With HSE06, we obtain for a boron-site vacancy in zinc-blende boron nitride (charge -1, spin 1, about Cs symmetry, nucleus: N with 4 B at 1.56 to 1.58 Å, 2.44 Å from the atom with the most spin, mean of 2 alike) a principal ¹⁴N hyperfine value (smallest in size) of 2.27 MHz, a principal ¹⁴N hyperfine value (middle in size) of 2.30 MHz, a principal ¹⁴N hyperfine value (largest in size) of 5.85 MHz and a core-polarization part of the isotropic ¹⁴N hyperfine coupling of -1.05 MHz.